Calculated properties

NiPt5Co2 (I4/mmm) | OFR2 (remark: doubtful: it includes the strain energy of another functional's geometry) | energy relative to the composition-weighted average of Ni3Co and Pt3Co in their Pm-3m forms -10.55 meV atom⁻¹
Ni5PtCo2 (I4/mmm) | LDA (VWN) (remark: doubtful: it includes the strain energy of another functional's geometry) | energy relative to the composition-weighted average of Ni3Co and Pt3Co in their Pm-3m forms -0.883 meV atom⁻¹